O vacancy next to 2 substitutional N on 2 neighboring O sites, near the interface of amorphous SiO$_{2}$ on amorphous InGaZnO$_{4}$, z = 6.4 Å into amorphous InGaZnO$_{4}$, with z = 0 at interface 1 by hybrid DFT (HSE06) (remark: one site in one model; a metastable level; the glass itself may hold the carrier; a nearby site is lower; a lower state of another sort isn't counted; the defect moves or rebonds away from this site; includes a wider rearrangement of the stack; this method missed its lab check) => transition level above valence band of amorphous InGaZnO4 (+2/+1) 1.85 eV
substitutional carbon (C_O) with additional fluorine near the a-Al$_{2}$O$_{3}$/a-InGaZnO$_{4}$ heterointerface, z = 1.2 Å into amorphous InGaZnO$_{4}$, with z = 0 at interface 1 by DFT (r2SCAN) (remark: one site in one model; one charge is only metastable; the glass itself may hold the carrier; a nearby site is lower; a lower state of another sort isn't counted; includes a wider rearrangement of the stack; an unsure charge correction; its depth differs with its charge; the same calculation in HSE06 missed its lab check) => transition level above valence band of amorphous InGaZnO4 (+5/+3) 2.00 eV